| Crystal | Space group | System | Method | Remark | Result |
|---|---|---|---|---|---|
| reaction Ti(N(CH3)2)3(Cp)* + H* → Ti(N(CH3)2)3* + CpH* on Si-terminated C54-TiSi2(111) | - | - | RPBE//rev-vdW-DF2 | this method puts whole depositions too far uphill | ΔE of reaction with adsorbates at infinite separation 0.12 eV |
| 2×1 reconstruction of the clean Si(001) surface | - | reaction SiH3CH3(g) → SiH2CH3* + H* (dissociative adsorption) at neighbouring atoms of two dimers in one row (bare Si and bare Si), 2.36 nm² supercell | transition-state theory on r2SCAN+rVV10 | this method missed its lab check on barriers; a state with two lone dangling bonds may have a lower, spin-polarized form | log10 of the number of barrier crossings per second per free site from the gas at 1 Torr, 400 °C 2.4; log10 of the number of barrier crossings per second per free site from the gas at 1 Torr, 600 °C 2.3; log10 of the number of barrier crossings per second per free site from the gas at 1 Torr, 800 °C 2.4; log10 of the number of barrier crossings per second per free site from the gas at 1 Torr, 1000 °C 2.4; log10 of the rate coefficient in s⁻¹ for crossing the barrier out of the adsorbed state at 400 °C 8.9; log10 of the rate coefficient in s⁻¹ for crossing the barrier out of the adsorbed state at 600 °C 9.7 |
| gas-phase HCl activation by RuCl2(CO)2 through oxidative addition to yield RuHCl3(CO)2 | - | - | ωB97X-D3(BJ) | - | interatomic distance of the former Cl–H bond in the product 3.17 angstrom; Cl-H Mayer BO (cleaved bond, product) 0.00; distance between the newly bonded Ru and Cl atoms in the product 2.31 angstrom; Mayer bond order of the new Ru-Cl bond in the product 0.88; distance between the newly bonded Ru and H atoms in the product 1.55 angstrom; Mayer bond order of the new Ru-H bond in the product 0.83 |
| bare α-Al2O3 (0001) substrate | - | N atom (in C9H24HfN3; bonded to 2 C and Hf, and to Al of the surface; one of 2 alike) of the adsorbed product of the step Hf(NEtMe)4 → Hf(NEtMe)3* + NEtMe*, adsorbed at an areal density of 0.73/nm² | HSE06 ΔSCF on r2SCAN+rVV10 geometries | its lab check passed, but had no case like this; the product may have lower forms | N 1s XPS peak position on a binding-energy scale zeroed at the adsorbate-free surface's vacuum level and calibrated with one measured line 403.63 eV |
| SiBr3Cl(ads) on NbSi2(10-12) with Si termination | - | - | rev-vdW-DF2 | - | vibrational zero-point energy change accompanying adsorption 0.02 eV; net QTAIM charge on the adsorbate -0.04 e; adsorbate-induced work function change, one adsorbate per 1.53 nm² -0.08 eV; highest harmonic wavenumber of the adsorbate 562 cm⁻¹ |
| gas-phase dissociation TiCpMe3⁻ → TiCpMe2⁻ + CH3 | - | - | ωB97M-V//ωB97X-D3(BJ) | not checked against measurements | ΔE_diss(0 K) 2.44 eV |
| amorphous InGaZnO4 of low density (4.75 g/cm³) | - | In atom (neighbours O at 2.12, 2.15, 2.19 and 2.21 Å; H at 1.80 Å; nearest metal Ga at 3.31 Å; 1.8 Å from the defect) at an O vacancy holding one H (charge +1; as H on metal; the missing O was bonded to 1 In and 2 Ga; nearest metals In at 2.0 Å, Ga at 2.7 Å, Ga at 2.9 Å, Zn at 3.2 Å and Zn at 3.3 Å) | HSE06 on r2SCAN geometries | such values missed their lab check, which had only other elements; a learned potential made the glass; includes a lasting rearrangement of the glass | nuclear quadrupole interaction constant C_Q(¹¹⁵In) 302 MHz; quadrupole asymmetry parameter η 0.84 |
| α-cristobalite SiO2(101) with 4.9 single silanols per nm² | - | reaction O-AlMe2* + H → O-AlMe* + CH4 (ligand's removal by a hydrogen atom; following O-H* + AlMe3 → O-AlMe2* + CH4; the grafted Al is bonded to one O and one OH of the surface), 1.63 nm² cell | HSE06-D3(BJ)//r2SCAN+rVV10 | not checked against measurements | ΔE‡ (from the adsorbed state) 0.75 eV; transition-state energy relative to the separated reactants 0.72 eV; activation energy of the reverse reaction starting from the adsorbed products 1.83 eV; overall barrier height, largest energy difference between any state and a later, higher one, counting desorption 0.75 eV |
| polar orthorhombic (Pca21) HfO2 with Te on 12.5% of the cation sites | - | stress-free, one quasi-random Hf28Te4O64 cell, uniform polarization reversal through the tetragonal structure | r2SCAN+rVV10 | the tetragonal structure is distorted | mean anion displacement relative to the cations 0.528 angstrom; path-averaged Z* per anion -1.74 e |
| gas-phase reaction SiHBr3 → SiBr3 + H | - | - | a collision-limit estimate on PBE0-D3(BJ) with Lindemann falloff | not checked against measurements | upper-limit log10 k (k in s⁻¹) at 300 °C with 100 Pa of N2 as bath gas -16.0 |
| In-doped SiGe (F-43m, 6.25% of Ge sites substituted, 1.5×10²¹ cm⁻³) | - | ordered alloy, neutral dopants in a periodic supercell, undoped r2SCAN lattice parameters, without SOC | r2SCAN | not checked against measurements | distance of EF below the VB edge 0.405 eV; EC − EF 1.031 eV |
| amorphous Al2O3 on amorphous InGaZnO4 | - | Al atom (bonded to 5 O at 1.75 to 2.15 Å and 1 Cl at 2.26 Å; bonded to the added Cl; 2.9 Å into the amorphous Al2O3 from the interface) at an O vacancy with added Cl (charge +1; 5.2 Å into the amorphous Al2O3 from the interface) in a stack | r2SCAN ΔSCF on HSE06 geometries | atoms' shifts narrowly missed their lab check; one small model of the interface; the frozen core made Al's shifts 12% off in test molecules | Al 2p BE shift (reference: mean peak position inside the amorphous Al2O3, defect absent) 0.79 eV |
| ZrAl | Cmcm | off-center Cl on Zr's site | RPBE | not checked against measurements | ΔEf relative to the most stable Cl site (Zr-rich limit set by E_f = 0 for a native defect) 2.79 eV; ΔEf relative to the most stable Cl site (Al-rich limit set by E_f = 0 for a native defect) 0.42 eV; formation energy relative to the most stable Cl site, at the midpoint of the chemical potential range 1.61 eV |
| intermetallic PdAl | P213 | interstitial O atom | PBEsol + defect scattering theory | not checked against measurements | specific residual resistivity (dilute limit) 48.9 μΩ cm per at.% |
| zinc blende Al0.67Sc0.33N with B on 8.33% of the cation sites | - | stress-free, one quasi-random Al28Sc16B4N48 cell | r2SCAN | not checked against measurements | energy above the wurtzite phase 118.5 meV per formula unit |
| Ga-doped tetragonal (P42/nmc) Hf0.5Zr0.5O2 with Ga on 6.25% of cation sites and compensating vacancies on 1.56% of O sites | - | -2% biaxial strain relative to the polar phase's (001) plane, lowest-energy orientation for this phase, one Hf15Zr15Ga2O63 SQS cell | r2SCAN+rVV10 | not checked against measurements; the tetragonal cell is distorted, and is tetragonal only on average | pseudocubic short-axis length 4.926 angstrom; intermediate pseudo-cubic cell parameter 5.139 angstrom; longest edge of the pseudocubic cell 5.217 angstrom |